Crystal & Symmetry & Theory & Average of the 4 shortest interatomic distances from the Hf site [Å] \\
\hline
HfSi7C8 & Pm, No. 6 & DFT-r2SCAN & 2.086 \\
HfSi2N4 & P21/m & DFT-PBEsol & 2.034 \\
hafnium(IV) silicate (HfSiO4) & C2, No. 5 & DFT-PBE & 1.939 \\